Computed values

interstitial H near the interface of Al2O3 on In-terminated InAs(001), 7.1 Å into the InAs from interface 1, the upper cation-terminated (001) face of InAs against Al2O3, bonded to 1 As at charge +1, bonded to 1 In at charge -1 by HSE (remark: one site in one model; one charge is only metastable; its depth differs with its charge; this method missed its lab check) => trap energy E_T − E_V for the +1/-1 transition, with respect to the InAs valence band 0.91 eV, energy from the +1/-1 defect transition level up to the InAs CBM -0.66 eV, thermodynamic charge-state transition energy (+1/-1) measured from the valence band top of amorphous Al₂O₃ 3.28 eV, conduction band minimum of amorphous Al₂O₃ minus the (+1/-1) charge transition level 2.16 eV, trap energy E_T − E_V for the 0/-1 transition, with respect to the InAs valence band 0.48 eV, energy from the 0/-1 defect transition level up to the InAs CBM -0.24 eV